Calculated properties

- CH3CCH adsorbed on Si-terminated IrSi(011) (axes b < a < c): detailed balance with unit sticking on optB88-vdW//rev-vdW-DF2 (remark: the same calculation in rev-vdW-DF2 missed its lab check on binding energies) log10 of the desorption rate constant in s⁻¹ (200 °C) -2.4, log10 of the desorption rate constant in s⁻¹ (300 °C) 1.1, log10 of the desorption rate constant in s⁻¹ (400 °C) 3.6
- the gas-phase dissociative ionization e⁻ + CHF2CF2CHF2 → CHF2CF2 + CHF2⁺ + 2 e⁻, parent molecule: 1,1,2,2,3,3-hexafluoropropane: ωB97M-V//ωB97X-D3(BJ) thermochemical threshold energy at 0 K 12.58 eV
- Mo2 cluster adsorbed on monolayer WSe<sub>2</sub>, most stable cluster geometry obtained, surface reaction not included: HSE06+D3(BJ)//r²SCAN+rVV10 (remark: the same calculation in r2SCAN+rVV10 missed its lab check; rests on an intact structure that is metastable against reacting with the surface) binding energy per atom against isolated adatoms (positive if bound) 1.00 eV, energy to detach one atom as an isolated adatom 2.00 eV, binding energy per atom against free atoms (positive if bound) 2.01 eV
- polar orthorhombic (Pca21) Hf0.5Zr0.5O2 with Ca on 3.12% of the cation sites and compensating vacancies on 1.56% of the O sites, (111) film at +3% biaxial strain, one quasi-random Zr16Hf15CaO63 cell: r²SCAN+rVV10 volume per cation site 34.75 Å³, mean polar displacement of the anions from their fluorite sites 0.233 Å, mean in-plane stress (positive if tensile) 8.5 GPa